{"compound": "Ba3ZrSn2O9", "space_group": "Cmmm", "method": "SevenNet-0 (machine-learned potential)", "frequency of the lowest Γ-point optical mode (negative values denote imaginary frequencies) [1/cm]": 77.06}
{"compound": "WMo3S8", "space_group": "P-6m2", "method": "PBE+D3(BJ)", "formation energy per atom [eV per atom]": -1.01}